* bare Ru(0001), reaction RuCp2 → C10H9Ru* + H* (by C-H scission; RuCp2 = bis(cyclopentadienyl)ruthenium) at a full inhibitor layer of ethanol (bound by EtOH → C2H5O* + ½ H2; 5.7 per nm²), 1.57 nm² cell: r²SCAN+rVV10 (remark: not checked against measurements; an unconfirmed saddle; the inhibitors move aside, over an unknown barrier) activation energy from the adsorbed state 1.05 eV
* Mo(110)-(2×1)-O (0.5 ML, threefold hollow sites), tetrakis(dimethylamido)hafnium adsorbed on a full inhibitor layer of butanethiol (bound by BuSH → C4H9S* + ½ H2; 5.0 per nm²), supercell area of 1.82 nm²: transition-state theory on optB88-vdW//r²SCAN+rVV10 (remark: not checked against measurements; with estimated vibrations) log10 of the rate constant for non-dissociative desorption in s⁻¹ at 150 °C 9.2, log10 of the rate constant for non-dissociative desorption in s⁻¹ at 250 °C 11.1, log10 of the rate constant for non-dissociative desorption in s⁻¹ at 350 °C 12.4
* H/Si(110) (1 H on each first-layer Si), reaction MoCl5 → MoCl5* (in which the surface's Si-Si bond parts), supercell area 1.25 nm², p_gas = 10 Pa: transition-state theory on r²SCAN+rVV10 (remark: this method missed its lab check on sticking probabilities; with estimated vibrations) log10 of the forward prefactor in s⁻¹ at 250 °C, with the adsorbed state as the initial state 12.2, log10 of the surface reaction rate constant relative to the adsorbed state, k in s⁻¹, T = 250 °C 6.6
* TiN(100) (clean surface), reaction [C4H9S]* + Ru(acac)2(CO)2 → [C4H9S]Ru(acac)2(CO)* + CO (Ru(acac)2(CO)2 = bis(acetylacetonato)dicarbonylruthenium) at a full inhibitor layer of butanethiol (bound by BuSH → C4H9S* + ½ H2; 5.6 per nm²), less one molecule per cell,, supercell area 1.78 nm², p_gas = 10 Pa: transition-state theory on rev-vdW-DF2//r²SCAN+rVV10 (remark: not checked against measurements; a higher saddle may lie on the way; a structure isn't fully relaxed; from a constrained structure, not a true saddle; its electronic state is in doubt; the products lie above the transition state; the reference layer relaxed to a lower form; with estimated vibrations) log₁₀ of the net reaction rate per surface site (s⁻¹) at 150 °C, side reactions ignored -43.2, log₁₀ of the net reaction rate per surface site (s⁻¹) at 250 °C, side reactions ignored -35.2, log₁₀ of the net reaction rate per surface site (s⁻¹) at 350 °C, side reactions ignored -29.8
* bare W(110), tris(tert-butoxy)(hydroxy)silane adsorbed on a full inhibitor layer of (dimethylamino)trimethylsilane (bound by SiMe3(NMe2) → SiC5H14N* + ½ H2; 2.0 per nm²), 1.48 nm² cell, gas at 10 Pa: transition-state theory on optB88-vdW//r²SCAN+rVV10 (remark: not checked against measurements; with estimated vibrations) log10 θeq of the intact molecule at 250 °C, neglecting reactions -5.7
* non-crystalline Al2O3 with an areal fluorine density of 7.2 atoms nm⁻², HfCl4 adsorbed on a full inhibitor layer of (dimethylamino)trimethylsilane (bound by SiMe3(NMe2) → SiMe3(NMe2)*; 0.9 per nm²), supercell area of 1.11 nm²: ωB97M-V//r²SCAN+rVV10 (remark: not checked against measurements; includes a rearrangement of the surface; one patch of a glass that a learned potential made; the slab has a lower form) non-dissociative adsorption energy (negative if bound) -1.54 eV
* OH-terminated amorphous HfO2 (6.7 OH nm⁻²), Ge2H6 adsorbed, supercell area of 1.19 nm²: HSE06-D3(BJ)//r²SCAN+rVV10 (remark: not checked against measurements; one patch of a glass that a learned potential made) non-dissociative adsorption energy (negative if bound) -0.82 eV
* bare copper(111), reaction HfCp(NMe2)3 → C11H22HfN3* + H* (by C-H scission; HfCp(NMe2)3 = (cyclopentadienyl)tris(dimethylamido)hafnium) at a full inhibitor layer of butanoic acid (bound by nPrCOOH → C4H7O2* + ½ H2; 6.1 per nm²), less one molecule per cell,, supercell area of 1.48 nm²: optB88-vdW//r²SCAN+rVV10 (remark: not checked against measurements; a higher saddle may lie on the way; an unconfirmed saddle; the inhibitors move aside, over an unknown barrier) apparent activation energy relative to the separated reactants 2.15 eV, activation energy from the adsorbed state 2.98 eV, shift of the transition-state energy by the inhibitor, inhibited less uninhibited surface, each at its best site 2.68 eV
* OH-terminated amorphous SiO2 (4.1 OH nm⁻²), bis(1-dimethylamino-2-propoxo)nickel adsorbed, supercell area of 1.45 nm²: transition-state theory on HSE06-D3(BJ)//r²SCAN+rVV10 (remark: not checked against measurements; one patch of a glass that a learned potential made; the slab has a lower form) Arrhenius activation energy for molecular desorption (250 °C) 2.00 eV, log10 of the rate constant for non-dissociative desorption in s⁻¹ at 150 °C -4.7, log10 of the rate constant for non-dissociative desorption in s⁻¹ at 250 °C -0.1, log10 of the rate constant for non-dissociative desorption in s⁻¹ at 350 °C 2.9, log10 of the rate constant for non-dissociative desorption in s⁻¹ at 450 °C 5.1
* bare iridium(111), MoCl5 adsorbed on a full inhibitor layer of (dimethylamino)trimethylsilane (bound by SiMe3(NMe2) → SiC5H14N* + ½ H2; 1.9 per nm²), supercell area of 1.59 nm²: transition-state theory on optB88-vdW//r²SCAN+rVV10 (remark: not checked against measurements; it binds more strongly between the inhibitors; the adsorbed precursor is ionized, so this holds only at about one per cell; with estimated vibrations) Arrhenius activation energy for molecular desorption (400 °C) 1.46 eV, log10 of the rate constant for non-dissociative desorption in s⁻¹ at 250 °C 2.7, log10 of the rate constant for non-dissociative desorption in s⁻¹ at 400 °C 5.9, log10 of the rate constant for non-dissociative desorption in s⁻¹ at 550 °C 7.9
* disordered RuO2 layer on Ru(0001), with 3.8 OH per nm² (a model of ruthenium's native oxide), reaction hexyne → C6H9* + H* (by C-H scission; hexyne = 3-hexyne), 1.57 nm² cell, gas at 10 Pa: transition-state theory on r²SCAN+rVV10 (remark: this method missed its lab check on sticking probabilities; one patch of a glass that a learned potential made; the product can fall back, so it assumes a further step that takes 1 s; with estimated vibrations) log₁₀ of the net reaction rate per surface site (s⁻¹) at 150 °C, side reactions ignored -5.8, log₁₀ of the net reaction rate per surface site (s⁻¹) at 250 °C, side reactions ignored -6.8, log₁₀ of the net reaction rate per surface site (s⁻¹) at 350 °C, side reactions ignored -8.2, log₁₀ of the net reaction rate per surface site (s⁻¹) at 450 °C, side reactions ignored -9.2
* bare rhodium(111), inhibitor layer of (dimethylamino)trimethylsilane (bound by SiMe3(NMe2) → SiC5H14N* + ½ H2), 0.99 nm² slab cell, inhibitor loading 1.0 molecules/nm²: r²SCAN+rVV10 van der Waals surface coverage 0.44, diameter of the largest gap in the layer 4.9 Å, mean thickness of the molecular layer, from the surface to each molecule's top atom 5.4 Å